dissociative attachment process e + OsO2F2 → O + OsOF2⁻ in the gas phase; B2GP-PLYP-D3(BJ)//ωB97X-D3(BJ) (remark: not checked against measurements); thermochemical threshold energy at 0 K: 2.68 eV
Pca2_1 HfO2 (001) slab in vacuum (6 cation layers), P ∥ c, 1×2 supercell of area 52 Å², 2 OH⁻/H⁺ adsorbate pairs on the +/− polar faces, 1 Ba on Hf sites plus 1 V_O, dopants in the first cation layer at the − face; one-shot HSE06 on r²SCAN+rVV10 orbitals and geometries (remark: not checked against measurements; sensitive to the arrangement of H; the k-mesh can miss a band edge); ionisation energy (polarization's positive face): 7.61 eV; ionisation energy (polarization's negative face): 7.10 eV; electron affinity (polarization's positive face): 2.00 eV; electron affinity (polarization's negative face): 1.50 eV; computed band gap (counting any surface states): 5.60 eV
NiSi [Pnma], unsupported 0.77-nm-thick nanosheet with (100) faces, made, 12 atomic layers thick, terminated on each side by Si 0.87 Å above the next Ni plane before relaxation, current in the [010] direction at 300 K; RPBE on rescaled r²SCAN geometries (remark: not checked against measurements); ballistic conductance per width: 6.30 G₀/nm; ballistic conductance per cross-sectional area: 0.626 ×10¹⁵ S/m²; ratio to the bulk's ballistic conductance per area: 1.11; ratio to the bulk's conductivity (at the same constant relaxation time): 0.717
a-HfO2 with an OH site density of 6.7 sites/nm², (cyclopentadienyl)tris(dimethylamido)hafnium adsorbed on a full inhibitor layer of butyl(dimethylamino)dimethylsilane (bound by SiMe2(nBu)(NMe2) + H* → SiC6H15* + C2H7N; 2.5 per nm²), A = 1.19 nm², P = 10 Pa; transition-state theory on HSE06-D3(BJ)//r²SCAN+rVV10 (remark: not checked against measurements; one patch of a glass that a learned potential made; with estimated vibrations); log10 of the equilibrium fractional coverage by the intact molecule, ignoring reactions (250 °C): -8.2
amorphous SiOCN with 11% H (modelled as Si40O40N18C10H14), reaction Si-C + H2O → Si-OH + H-C of one molecule with one Si-C bond, at one 1.98 Å bond picked for a low transition state and for a low product, with the attacked Si bonded to 2 O, 1 N and 1 C, and the leaving C to 2 H and 2 Si at angles of 97°, 109° and 140° to the bond; transition-state theory on r²SCAN+rVV10 (remark: not checked against measurements; the glass is a bond-switching model; no tunnelling or back reaction); log10 of the prefactor in s⁻¹ (including the zero-point term, 25 °C): 13.7; log10 of the rate constant in s⁻¹ (once the molecule is beside the bond, 400 °C): 5.0; log10 of the rate per bond in s⁻¹ (in equilibrium with the gas at 1 bar, 400 °C): 1.8; log10 of the prefactor in s⁻¹ (including the zero-point term, 400 °C): 13.0; log10 of the rate constant in s⁻¹ (once the molecule is beside the bond, 900 °C): 8.2; log10 of the rate per bond in s⁻¹ (in equilibrium with the gas at 1 bar, 900 °C): 3.3
gaseous S(OH), name: hydroxosulfur; PBE0-D3(BJ)//ωB97X-D3(BJ) (remark: not checked against measurements); vertical ionization energy: 9.58 eV; adiabatic ionization energy: 9.37 eV; vertical electron affinity: 1.24 eV; adiabatic electron affinity: 1.47 eV; anion vertical detachment energy: 1.68 eV
TaNi2Te3 [P21/m], r2SCAN-relaxed structure, b < a < c; PBEsol + Boltzmann transport with a constant mean free path (remark: the same calculation in r2SCAN missed its lab check; without dispersion, so weakly bound layers or chains may lie too far apart; the mean Hall coefficient's sign depends on the scattering that is assumed; so anisotropic that a polycrystal's value can lie far from the mean); ordinary weak-field Hall coefficient at 295 K (negative if electron-like) (averaged over directions): 3.18 ×10⁻¹⁰ m³/C
zinc-blende GeSi [F-43m], substitutional La impurity at the Ge site (La_Ge), ordered approximant, charge state q = -1, La off-centering with interstitial–vacancy pair character, 1 x 10^20 defects per cm³, electron–phonon scattering not included; r²SCAN + T-matrix and Boltzmann transport (remark: this method missed its lab check on dopants that give free carriers; the real, disordered material conducts heat much less well; rough, as an atom is too loosely held to be harmonic); mean phonon-defect scattering rate from the force-constant change alone (0.5 THz): 0.20 ns⁻¹; mean phonon-defect scattering rate from the force-constant change alone (1 THz): 11 ns⁻¹; mean phonon-defect scattering rate from the force-constant change alone (1.5 THz): 71 ns⁻¹; mean phonon-defect scattering rate from the force-constant change alone (2 THz): 180 ns⁻¹; mean phonon-defect scattering rate from the force-constant change alone (3 THz): 160 ns⁻¹; mean phonon-defect scattering rate from the force-constant change alone (4 THz): 140 ns⁻¹